Calculated properties

We ran rVV10 on monoclinic In3BiSb2S6 (space group Cm) and found that its hole mass (harmonic mean over directions) is 0.342 m_e, its highest zone-centre vibration of the computed cell is 231.2 cm⁻¹ and its energy of mixing from InBiS2 and InSbS2 in the R3m structure is -0.884 meV/atom.
When CdI2-type HfSe2 is calculated with r²SCAN+D3(BJ), the hole mass (harmonic mean over directions) is 0.326 m_e.